First-principles data

tetragonal (P42/nmc) HfO2 with N on 3.12% of the anion sites and compensating vacancies on 1.56% of the O sites, clamped to the polar phase's (001) plane at 0% biaxial strain, in its own lowest orientation, Hf32O61N2 cell | GGA-PBEsol (remark: not checked against measurements; the tetragonal cell is distorted, and is tetragonal only on average) | average high-frequency dielectric constant ε<sub>∞</sub>: 5.22
amorphous In<sub>2</sub>O<sub>3</sub> capped with amorphous HfO<sub>2</sub>, O atom (bonded to 1 O at 1.45 Å, 1 Hf at 2.11 Å and 1 In at 2.17 Å; 4.5 Å from the defect's centre; 0.2 Å into the amorphous In2O3 from the interface) at Al on In's site with added H (charge +3; 4.1 Å into the amorphous In2O3 from the interface) in a stack | HSE06 ΔSCF (remark: atoms' shifts narrowly missed their lab check; one small model of the interface; includes a wider rearrangement of the stack) | ΔE<sub>B</sub>(O 1s) relative to the same atom in the defect-free system: 3.24 eV
alpha-quartz SiO<sub>2</sub>, K interstitial, charge 0, spin 1/2, about C1 symmetry, nucleus: O with 2 Si at 1.60 to 1.62 Å, 3.32 Å from the atom with the most spin | r2SCAN on HSE06 geometries (remark: this charge is never the stable one; in a test radical the isotropic part was over 25% off the all-electron value) | Fermi contact hyperfine coupling a<sub>iso</sub> of ¹⁷O: -8.70 MHz | ¹⁷O dipolar hyperfine coupling T (A∥ = a<sub>iso</sub> + 2T): -0.84 MHz
BN (F-43m), C on N's site, charge +1, C3v symmetry, atom: the defect's C, with 3 B as neighbours | r²SCAN (remark: the structure may be metastable in r2SCAN) | Einstein frequency along the stiffest axis (all other atoms fixed): 974 cm-1 | middle principal Einstein frequency of the atom with the rest of the lattice held fixed: 939 cm-1 | Einstein-oscillator wavenumber ν̃_E for one atom vibrating along its axis of smallest force constant in an otherwise rigid lattice: 610 cm-1
Rh(acac)(CO)_ad → Rh(acac)_ad + CO_ad on rhodium (100), acac: acetylacetonate | rev-vdW-DF2 (remark: this method missed its lab check) | E<sub>a</sub> from the adsorbed reactant: 0.48 eV
lone Sb ad-atom on W(110) | r2SCAN+rVV10 (remark: this method missed its lab check on barriers) | hopping barrier along the easiest diffusion direction: 0.683 eV
the gas-phase protolysis WCl2F3 + HF → WClF4 + HCl | ωB97X-D3(BJ) | ΔS‡ (298 K, 1 bar, doublet path, vs. separated reactants): -153.2 J/(mol K) | ZPVE term in the enthalpy barrier for the doublet channel with respect to infinitely separated reactants: -3.2 kJ/mol
reaction Ir(MeCp)(chd)* → Ir(cyclo[C(CH2)CHCHCHCH])(chd)* + H* on Ir(211) precovered with 7.7 CO per nm², 1.82 nm² cell, chd: 1,3-cyclohexadiene | rev-vdW-DF2 (remark: this method missed its lab check on clean surfaces' barriers; any barrier to entering the layer is left out) | energy of the activated complex relative to the reactant in the gas phase: -1.23 eV
alpha-Al<sub>2</sub>O<sub>3</sub> (R-3c, rhombohedral), Ir interstitial, charge -2, spin 1/2, about C1 symmetry, nucleus: Ir with 4 Al at 2.21 to 2.53 Å and 4 O at 2.28 to 2.51 Å, part of the defect and with the most spin | DD-PBE0 on HSE06 geometries (remark: transition-metal guests' couplings missed their lab check; a lower, rearranged state exists; much of the isotropic part may be the PAW potential's error; the PAW potential made test molecules' isotropic parts too large; the orbital term is left out, and may be large; the isotropic part lacks core polarization) | isotropic hyperfine constant a<sub>iso</sub> of iridium-193: 514 MHz
wurtzite GaN (P6<sub>3</sub>mc, hexagonal), Fe–vacancy complex (Fe<sub>Ga</sub>–V<sub>N</sub>), net spin 5 μB at charge +3 and 4 μB at charge +2, in a metastable form at charge +3 | HSE (remark: one charge would lose its carrier to a band) | trap level E<sub>t</sub> − E<sub>v</sub> (3+/2+): -0.09 eV | trap depth E<sub>c</sub> − E<sub>t</sub> (3+/2+): 3.30 eV
diamond-cubic Ge (Fd-3m), C on Ge's site next to S on Ge's site, at the measured lattice, charge +1, spin 1/2, about C3v symmetry, nucleus: Ge with 4 Ge at 2.44 to 2.50 Å, 3.9 Å from the atom with the most spin, mean of 6 alike | PBEsol on HSE06 geometries (remark: the isotropic part lacks core polarization) | isotropic hyperfine coupling A<sub>iso</sub> of the ⁷³Ge nucleus: -3.90 MHz | b(⁷³Ge) (hyperfine tensor with A∥ = a + 2b): -0.42 MHz
a-InGaZnO (In:Ga:Zn = 2:1:1), In atom (bonded to 5 O; 3.00 Å from the defect) at an O vacancy holding one H (charge -1; as H on metal; the missing O was bonded to 1 In and 2 Ga; nearest metals Ga at 1.9 Å, Ga at 2.0 Å, In at 2.3 Å, In at 3.0 Å and Zn at 3.5 Å) | HSE06 on r2SCAN geometries (remark: such values missed their lab check, which had only other elements; a learned potential made the glass; it may ionize in a larger cell; metals trap two of the electrons, and in HSE06 such forms are almost never as stable as charge +1) | indium-115 quadrupolar coupling C_Q: 166 MHz
reactant adduct in the vapor-phase protolysis step Ta(CH<sub>3</sub>)(OH)<sub>2</sub>Cl<sub>2</sub> + H<sub>2</sub>O → Ta(OH)<sub>3</sub>Cl<sub>2</sub> + CH<sub>4</sub>, singlet | r2SCAN-D4//ωB97X-D3(BJ) (remark: not checked against measurements) | relative enthalpy at 298 K (vs. separated reactants): -48.7 kJ/mol
Al(CH<sub>3</sub>)<sub>2</sub> adsorbed on the F-precovered (9.8 nm⁻²), Al/Ir-terminated IrAl(110) surface, 1.02 nm² cell | r2SCAN+rVV10//rev-vdW-DF2 (remark: the same calculation in rev-vdW-DF2 missed its lab check on clean surfaces; the surface itself rearranges; an adsorbed state may be short-lived; the layer has a lower arrangement that the search missed; the search may have missed a lower arrangement of the layer; may include a further rebuilding of the surface; it binds differently on the clean surface) | adsorption energy difference from the bare surface (positive if weaker): -0.93 eV
(01-12) surface of α-AlF<sub>3</sub> at its hexacoordinate site, ligand transfer F* + Ga(CH3)3 → CH3* + GaF(CH3)2, which hands CH3 to a top Al atom (originally bonded to 6 F), 1.92 nm² cell | RPBE//r2SCAN+rVV10 (remark: not checked against measurements) | energy of the most strongly bound state found relative to the separated reactants: -0.83 eV | ΔE<sub>reaction</sub>, most strongly bound state found to noninteracting products: 1.53 eV
CoSi<sub>2</sub> (Fm-3m, cubic), randomly distributed Si vacancies, 12.1 per 100 lattice sites, or 18% of the Si sites, begun with parallel moments | LDA on PBEsol geometries (remark: the lattice partly rebuilt itself on relaxing; a cell changed shape, which a film might not allow; not fully relaxed) | average local moment magnitude: 0.00 μB | maximum absolute atomic magnetic moment: 0.00 μB
zinc-blende GaSb (F-43m), O on Sb's site, charge -1, O relaxed off the site, no free-carrier scattering, 1e20 defects/cm³ | r2SCAN + T-matrix and Boltzmann transport (remark: this method missed its lab check on dopants that give free carriers; the defect's scattering is probably a little low) | k<sub>L</sub> (T = 200 K): 15.7 W m⁻¹ K⁻¹ | k<sub>L</sub> (T = 400 K): 10.2 W m⁻¹ K⁻¹ | k<sub>L</sub> (T = 600 K): 7.69 W m⁻¹ K⁻¹
wurtzite AlN (P63mc), Ca on Al's site next to Zn on Al's site, in its lowest form at each charge | HSE (remark: not checked against measurements) | trap level E<sub>t</sub> − E<sub>v</sub> (0/1-): 0.91 eV | pressure coefficient of ε(0/-1) − E<sub>V</sub>: 2 meV/GPa | pressure coefficient of E<sub>C</sub> − ε(0/-1): 42 meV/GPa
interstitial-type Cl defect in an electrode/dielectric/electrode stack of Ru(0001) and amorphous Al<sub>2</sub>O<sub>3</sub>, 2.0 Å from the electrode's outer plane at interface 1, 10.5×10¹³ per cm² | HSE (remark: one site in one model; run without spin) | Bader charge transfer from defect to electrode, in electrons gained by the electrode: -0.44 | Bader partial charge of Cl: -0.51 e
the gas-phase dissociation SeH(NEt2)⁻ (in loosely held pieces) → SeH⁻ + NEt2 | ωB97M-V//ωB97X-D3(BJ) (remark: not checked against measurements) | energy change on dissociation at 0 K: 0.40 eV
clean Ta(110) single-crystal surface, ordered monolayer of the thiol C6H5F9S (R-SH → RS* + ½ H2, R = 1H,1H,2H,2H-perfluorohexyl), 3.72 molecules per nm², 2 per cell | rev-vdW-DF2 | tail gauche bond count: 0 per cell | average number of molecule–surface bonds: 4 per molecule | average adsorbate–substrate bond length d(S–Ta): 2.58 Å
baddeleyite-type HfO<sub>2</sub>, La–Nb complex (La<sub>Hf</sub>–Nb<sub>Hf</sub>), charge +1, spin 1/2, about C1 symmetry, nucleus: O with 1 O at 2.09 Å and 4 Hf at 2.20 to 2.50 Å, with the most spin | HSE | atomic p spin population ρ<sub>p</sub> (PAW sphere): 0.407 electrons
MgZnO<sub>2</sub>, Pmc2₁ phase, with 12.5% of Mg replaced by Si (2.6 × 10^21 cm^-3), ordered alloy, periodic array of neutral dopants, at the undoped r2SCAN lattice, no spin-orbit coupling | r²SCAN (remark: the same calculation in HSE06 missed its lab check) | computed carrier-induced bandgap shift at matched electron density (undoped host, uniform neutralising background): -0.126 eV | blue shift of the absorption edge of the undoped host at the same electron concentration in jellium: 2.115 eV | electron optical effective mass (undoped host, same electron concentration, jellium background): 0.738 m₀ | unscreened ω<sub>p</sub> of the jellium-compensated pristine host at equal electron concentration: 3.15 eV
4H-SiC (P6<sub>3</sub>mc, hexagonal), complex formed by a Si antisite on the C site and substitutional vanadium on the Si site, 4H polytype, charge -1, spin 1, on the quasi-cubic site of C and the quasi-cubic site of Si, about C3v symmetry, nucleus: V with 4 C at 2.00 to 2.42 Å and 4 Si at 2.28 to 2.65 Å, part of the defect and with the most spin | PBEsol on HSE06 geometries | site spin magnetisation (Voronoi-cell integration): 1.438 electrons
amorphous In<sub>2</sub>O<sub>3</sub>, In atom (bonded to 5 O; 3.61 Å from the defect) at interstitial H (charge -1; as H on metal; nearest metals In at 1.9 Å, In at 2.0 Å, In at 2.8 Å, In at 3.3 Å and In at 3.6 Å) | LAK on r2SCAN geometries (remark: such values missed their lab check, which had only other elements; a learned potential made the glass; usually not the lowest form at this charge) | indium-115 quadrupolar coupling C_Q: 253 MHz
the reaction MoH2Cp2* → MoH2(cyclo[CCHCHCHCH])(Cp)* + H* on Mo(110) precovered with 10.3 CO per nm², 1.75 nm² cell | optB88-vdW//rev-vdW-DF2 (remark: the same calculation in rev-vdW-DF2 missed its lab check on clean surfaces' barriers; the barrier may be far too high, as the path may not begin at the reactant's lowest pose) | transition-state energy relative to that on the clean surface, both referenced to the gas phase: 2.68 eV
2H-stacked WSe<sub>2</sub> (P63/mmc) in which technetium substitutes for 4.17% of the tungsten atoms (impurity density 6.7×10²⁰ cm⁻³), bulk layered crystal, periodic array of neutral dopants, at the undoped r2SCAN+rVV10 lattice, site symmetry mm2, no spin-orbit coupling | TASK on r2SCAN+rVV10 geometries (remark: not checked against measurements; another form is close in energy, and other methods may prefer it) | computed average majority-spin Tc d-level energy in the gap above the valence-band edge: 0.83 eV | computed bottom of the majority-spin Tc d level in the gap, above the valence band edge: 0.67 eV | computed top of the majority-spin Tc d impurity band in the band gap, measured from the valence band maximum: 0.90 eV | percent occupancy of the majority-spin Tc d level in the forbidden gap: 100 % | Tc character of the majority spin in-gap Tc d level: 32 %
Ge<sub>4</sub>Se<sub>3</sub>S (P-1, triclinic), W interstitial, an ordered alloy | HSE (remark: a lower state may be missing; spin-orbit coupling matters here, and is left out; less sure for a partly filled d or f shell; a charge may not be stable; this method missed its lab check) | trap level E<sub>t</sub> − E<sub>v</sub> (4+/3+): 0.25 eV | trap depth E<sub>c</sub> − E<sub>t</sub> (4+/3+): 1.21 eV | trap level E<sub>t</sub> − E<sub>v</sub> (3+/2+): 0.40 eV | trap depth E<sub>c</sub> − E<sub>t</sub> (3+/2+): 1.06 eV | trap level E<sub>t</sub> − E<sub>v</sub> (2+/1+): 0.61 eV | trap depth E<sub>c</sub> − E<sub>t</sub> (2+/1+): 0.85 eV
a 2-atom Co cluster on bare monoclinic ZrO2(-111), lowest form found, unreacted with the surface | GGA-PBEsol (remark: the same calculation in r2SCAN+rVV10 missed its lab check; rests on an intact structure that is metastable against reacting with the surface) | binding energy per atom relative to isolated adatoms (positive = bound): 1.03 eV | single-atom removal energy, referenced to an isolated adatom on the surface: 2.06 eV
adsorbed CH<sub>3</sub> on Ru(10-15) bearing 1.2 preadsorbed 2,4-dimethylpentadienyl (dmpd) groups per nm², 1.69 nm² cell, dmpd: 2,4-dimethylpentadienyl | rev-vdW-DF2 | total net Bader charge summed over the adsorbate atoms: -0.31 e | Δφ on adsorption: -0.04 eV | highest unscaled harmonic adsorbate frequency ω<sub>max</sub>: 2997 cm-1
oxidative attack of H<sub>2</sub>O<sub>2</sub> on the Si–Si bond of SiF<sub>3</sub>–SiH<sub>2</sub>SiH<sub>3</sub> (a cluster representing silicon) in water, 3 further explicit waters, etchant at 1 mol/L, multistep oxidation | r2SCAN-D4/SMD//B3LYP-D4 (remark: this method missed its lab check; the change with temperature is unreliable) | common logarithm of the transition-state theory (TST) rate per bond per second in 1 molar etchant at 80 °C: 7.6
gaseous Cu(SiH2Cl)CpCl | ωB97X-D3(BJ) (remark: a species has a lower, rearranged form) | dipole moment μ: 1.19 D